Calculated properties

With PET-OMAD-S (machine-learned potential), we obtain for YTi2S4I (P4/mmm, tetragonal) (-2% equibiaxial strain in (001)) a V/N of 24 Å3/atom.
Calculations on ordered CaAl1.5Ga2.5 (P2, monoclinic) with r2SCAN+SOC yield a calculated band gap of 0.0 eV.